DFT results

tetragonal Ge₄SSeSn₄Te₆ (space group No. 107); HSE06 (remark: doubtful: it includes the strain energy of another functional's geometry); mixing enthalpy with respect to P4mm Ge₂Sn₂STe₃ and P4mm Ge₂Sn₂SeTe₃ 0.589 meV atom⁻¹